Calculations on a strontium dopant on a niobium site in β-Nb2C (1 in every 18 substituted) with DFT-r2SCAN yield a density of states within about 0.4 eV of the Fermi level of 0.544 states/eV per atom.